DFT results

Crystal; Symmetry; System; Theory; Remark; Result
CaMg2Bi2; -; film, in (11-20) orientation,, ca. 10 Å thick; hybrid DFT (HSE06); -; electron affinity 3.31 eV
tetragonal Pb2SSe; P4/nmm, No. 129; -; PET-OMat-S (machine-learned potential); -; cell volume per atom 28.6 Å3/atom
AgCuF4; P21/c; (001) surface, 11.4 Å film; DFT (PBE); -; "average nearest-neighbor distance 1.913 Å; vertical distance between the film's topmost and bottommost nuclei 10.40 Å; min. internuclear distance 1.844 Å"
(001) α-cristobalite silica surface; P4_12_12, No. 92; 5.3 Å slab; DFT (PBEsol); -; "average nearest-neighbor distance 1.582 Å; vertical distance between the film's topmost and bottommost nuclei 4.133 Å; min. internuclear distance 1.531 Å"
Sn2ZrPtS4Se4; -; neutral Sn antisite on the Se site (SnSe) (next to 2 Sn and 1 Zr) in a sheet, 36-atom supercell, referenced to the pure elements; DFT (PBEsol); -; energy of formation 1.68 eV
(110) cubic Li2PtSb surface; F-43m, No. 216; 4.5 Å slab; DFT (PBE); -; "average nearest-neighbor distance 2.594 Å; vertical distance between the film's topmost and bottommost nuclei 2.640 Å; min. internuclear distance 2.554 Å"
Li2GaAlO4; C2/m; -; SevenNet-0 (machine-learned potential); -; "shear modulus (VRH average) 69.73 GPa; Young's modulus (Voigt–Reuss–Hill average) 176.7 GPa; Hill-averaged Poisson ratio 0.267; longitudinal acoustic velocity (polycrystalline average) 7.275 km s⁻¹; transverse acoustic velocity vT in polycrystalline form 4.102 km s⁻¹; Debye temperature from elastic wave velocities 659.4 K"
trigonal Cd2HgS3; P3m1, No. 156; neutral S vacancy (VS) (site 1 of 6), 36-atom supercell, referenced to the pure elements; PBE+D4; doubtful: it includes the strain energy of another functional's geometry; energy of formation 1.21 eV
hexagonal Ta2NbN3; P-62c, No. 190; -; TPSS; -; density of states N(E) averaged over approximately EF ± 0.4 eV 0.112 states/eV per atom
zirconium disilicide (ZrSi2); -; film, in (110) orientation,, ca. 7 Å thick; DFT (PBEsol); -; WF 3.15 eV
(110) L10 NiPt surface; P4/mmm, No. 123; 5.8 Å slab; DFT (PBE); -; WF 5.26 eV
(100) orthorhombic AlB2N2P surface; Imm2, No. 44; 5.1 Å slab; DFT (r2SCAN); doubtful: it includes the strain energy of another functional's geometry; E_surf 1.30 J/m2